DFT results

compound  case  method  remark  thermochemical onset at 0 K [eV]
CO⁺ + RuH(CO) + 2e⁻ fragmentation channel of gas-phase RuH(CO)2 under electron impact  -  r2SCAN-D4//ωB97X-D3(BJ)  not checked against measurements  15.73
gas-phase dissociative ionization e⁻ + Si(OH)2(OEt) → Si(OH)(OEt) + OH⁺ + 2 e⁻  -  CCSD(T)//ωB97X-D3(BJ)  not checked against measurements  16.30
gas-phase dissociative ionization e⁻ + SiH3(nBu) → SiH3⁺ + nBu + 2 e⁻  -  B2GP-PLYP-D3(BJ)//ωB97X-D3(BJ)  not checked against measurements  11.57
gas-phase electron-impact dissociative ionization e + GeCl(OH) → Ge(OH)⁺ + Cl + 2e  -  ωB97M-V//ωB97X-D3(BJ)  not checked against measurements  11.07
electron-induced dipolar dissociation of gaseous ZrCl4(C2H4) into Cl⁻ and ZrCl3(C2H4)⁺  -  ωB97M-V//ωB97X-D3(BJ)  not checked against measurements  7.63
gas-phase ion-pair formation e⁻ + Mo(NtBu)2(OH) → Mo(NtBu)2⁺ + OH⁻ + e⁻  -  PBE0-D3(BJ)//ωB97X-D3(BJ)  not checked against measurements  9.28
gas-phase dissociative ionization e⁻ + IrMeCl2 → IrMeCl + Cl⁺ + 2 e⁻  -  CCSD(T)//ωB97X-D3(BJ)  not checked against measurements; a ground state's spin is unsure  16.53
the gas-phase ion-pair formation e⁻ + InH3(PH3) → InH3⁻ + PH3⁺ + e⁻  -  B2GP-PLYP-D3(BJ)//ωB97X-D3(BJ)  not checked against measurements  9.66
the gas-phase dissociative electron attachment e⁻ + RhH(PF3)3 → RhH(PF3)2⁻ + PF3  -  B2GP-PLYP-D3(BJ)//ωB97X-D3(BJ)  not checked against measurements  0.05
dissociative electron ionisation of an isolated SiHClBrI molecule giving neutral SiHClI, Br⁺ and 2 outgoing electrons  -  ωB97M-V//ωB97X-D3(BJ)  not checked against measurements  15.55
gas-phase ion-pair formation e⁻ + AlMe(Me-amd) → Al(Me-amd)⁺ + CH3⁻ + e⁻  Me-amd: N,N'-dimethylacetamidinato  ωB97M-V//ωB97X-D3(BJ)  not checked against measurements  8.48
gas-phase negative-ion formation process SiH + e⁻ → H⁻ + Si  -  PBE0-D3(BJ)//ωB97X-D3(BJ)  not checked against measurements  2.39
gas-phase dissociative electron attachment e⁻ + BEt2Cl → BEt2 + Cl⁻  -  r2SCAN-D4//ωB97X-D3(BJ)  not checked against measurements  1.67
gas-phase dissociative ionization e⁻ + InH2(OMe) → InH(OMe)⁺ + H + 2 e⁻  -  CCSD(T)//ωB97X-D3(BJ)  not checked against measurements  9.94
the gas-phase dissociative ionization e⁻ + Nb(vinyl)Cl4 → NbCl4 + C2H3⁺ + 2 e⁻  -  B2GP-PLYP-D3(BJ)//ωB97X-D3(BJ)  not checked against measurements  10.74
gas-phase dissociative ionization e⁻ + Rh(hfac)(CO) → Rh(hfac) + CO⁺ + 2 e⁻  hfac: hexafluoroacetylacetonato  B2GP-PLYP-D3(BJ)//ωB97X-D3(BJ)  not checked against measurements; a ground state's spin is unsure  16.27
Cl atom elimination upon electron attachment to isolated GaCl3(NH3) yielding GaCl2(NH3)⁻ as fragments held weakly together  -  CCSD(T)//ωB97X-D3(BJ)  not checked against measurements  2.11
gas-phase dissociative electron attachment e⁻ + SiMe(CF3) → SiMe + CF3⁻  -  r2SCAN-D4//ωB97X-D3(BJ)  not checked against measurements  1.38
the gas-phase dissociative electron attachment e⁻ + GaMe2(OtBu) → GaMe(OtBu) + CH3⁻  -  PBE0-D3(BJ)//ωB97X-D3(BJ)  not checked against measurements  3.11
gas-phase dissociative ionization e⁻ + Ge(OMe)2 → Ge(OMe)⁺ + OCH3 + 2 e⁻  -  r2SCAN-D4//ωB97X-D3(BJ)  not checked against measurements  10.34
the gas-phase ion-pair formation e⁻ + TeCl(NHMe) → Te(NHMe)⁺ + Cl⁻ + e⁻  -  B2GP-PLYP-D3(BJ)//ωB97X-D3(BJ)  not checked against measurements; a ground state's spin is unsure  6.90
the gas-phase dissociative ionization e⁻ + Sn(SiMe3)Cl3 → Sn(SiMe3)Cl2 + Cl⁺ + 2 e⁻  -  PBE0-D3(BJ)//ωB97X-D3(BJ)  not checked against measurements  16.64
electron-induced dipolar dissociation of gaseous WSCl2 into S⁻ and WCl2⁺  -  PBE0-D3(BJ)//ωB97X-D3(BJ)  not checked against measurements; a ground state's spin is unsure  11.46
dissociative electron ionisation of an isolated BF3(NH3) molecule giving neutral BF2(NH3), F⁺ and 2 outgoing electrons  -  PBE0-D3(BJ)//ωB97X-D3(BJ)  not checked against measurements  24.57
gas-phase dissociative ionization e⁻ + Htriaz → (CH3)2CHNN + NHiPr⁺ (rearranged) + 2 e⁻  parent molecule: 1,3-diisopropyltriazene  ωB97M-V//ωB97X-D3(BJ)  -  6.74
dissociative electron ionisation of an isolated IrOF4 molecule giving neutral IrF4, O⁺ and 2 outgoing electrons  -  ωB97M-V//ωB97X-D3(BJ)  not checked against measurements  16.22
gas-phase dissociative ionization e⁻ + InMe3(thf) → InMe3⁺ + THF + 2 e⁻  thf: tetrahydrofuran  B2GP-PLYP-D3(BJ)//ωB97X-D3(BJ)  not checked against measurements  8.58
gas-phase ion-pair formation e⁻ + ZnEt → Zn⁺ + C2H5⁻ + e⁻  -  PBE0-D3(BJ)//ωB97X-D3(BJ)  not checked against measurements  10.16
gas-phase dissociative ionization e⁻ + HfCl(NMe2)3 → HfCl(NMe2)2⁺ + NMe2 + 2 e⁻  -  r2SCAN-D4//ωB97X-D3(BJ)  not checked against measurements  9.95
gas-phase negative-ion formation process HBr + e⁻ → H⁻ + Br  -  B2GP-PLYP-D3(BJ)//ωB97X-D3(BJ)  not checked against measurements  3.05
NH2⁻ + BH(NH2) fragmentation channel in DEA to gaseous BH(NH2)2  -  B2GP-PLYP-D3(BJ)//ωB97X-D3(BJ)  not checked against measurements  4.81
gas-phase dissociative ionization e⁻ + GaMe2(CF3) → GaMe(CF3) + CH3⁺ + 2 e⁻  -  CCSD(T)//ωB97X-D3(BJ)  not checked against measurements  13.12